crystal; space group; case; functional; remark; E_form [eV atom⁻¹]; experiment
Hg2MgZn5S4Te4; P1; -; DFT (PBEsol); -; -0.48; -
Ga₅AlP₆; Pm; -; revTPSS; doubtful: it includes the strain energy of another functional's geometry; -0.41; -
Zn₂AsI; P3m1; -; DFT (PBEsol); -; -0.29; -
CdZn2O3; R3; -; DFT (r2SCAN); -; -1.47; -
Fe6Ni2As3P; Pm; -; MACE-MPA-0 (machine-learned potential); -; -0.20; -
ordered HgTe₀.₂₅Se₀.₇₅; P4̄3m; -; PET-OMat-S+D3(BJ) (machine-learned potential); -; -0.13; -
MgZrSb₂; R3̄m; -; PET-MAD-S 1.6 (machine-learned potential); -; -0.54; -
TaTiAl₈; P2/m; -; PET-OMAD-S (machine-learned potential); -; -0.09; -
Hg2ZnS2Se; P3m1; -; PBE+D3(BJ); doubtful: it includes the strain energy of another functional's geometry; -0.33; -
SnSb₂Te₄; R3̄m; nanosheet, 1 layer; TPSS; doubtful: it includes the strain energy of another functional's geometry; -0.18; -
GaB₃P₄; P4̄3m; -; WC; -; -0.20; -
CsCl-type CsI; Pm3̄m; -; PET-OMat-S (machine-learned potential); -; -1.64; formation enthalpy -337 kJ/mol (298 K)